First-principles data

Task: estimate the r2SCAN+rVV10 with HSE06 band edges result for a rhombohedral InF3(01-12)/rhombohedral CaSnF6(01-12) heterostructure.
Answer: valence offset (film less substrate) 0.402 eV and conduction offset (film less substrate) -1.13 eV

Task: estimate the r2SCAN+rVV10 result for hexagonal NbN(10-12)/cubic CaSe(100).
Answer: shortest distance across 2.39 Å and interface dipole 0.975 eV

Task: estimate the r2SCAN+rVV10 with HSE06 band edges result for Fm-3m CaO(100) on Fm-3m PbTe(100).
Answer: valence offset (film less substrate) -1.63 eV and conduction offset (film less substrate) 3.30 eV

Q: What does r2SCAN+rVV10 give for P21/c Pd7Se2(10-1) on Pnma MoO3(100) (remark: this method failed a lab check: work of separation)?
A: The work of separation is 0.686 J/m².